DFT results

According to SevenNet-0 (machine-learned potential), monoclinic CoGe₂Ir in P2₁ has a mixing energy relative to CoGe and IrGe in the P213 structure of -21.43 meV atom⁻¹.